Calculated properties

## LaYBi2 in R-3m, P substituting for Bi, 1 in 14
r2SCAN meta-GGA results
lattice constant a: 4.566 Å
lattice constant c: 22.28 Å
mean distance from the doped site to its 6 nearest neighbours: 3.057 Å
change in volume per atom: -2.024 %